DFT results

crystal & symmetry & system & theory & result \\
\hline
Li3Ti3Mo4Si4N16 & P3m1 & (0001) surface & r²SCAN & surface energy 0.06 J/m2 \\
Na3Ca12Bi4Se3Br9 & Pm-3n & Li on Ca's site & r2SCAN, against HSE06's band edges & E$_A$ − E$_V$ 0.33 eV; ionisation energy of the defect's deepest level with respect to the closer band edge 0.33 eV; defect emission peak energy 1.56 eV; defect capture barrier E$_b$ (classical) 1.41 eV \\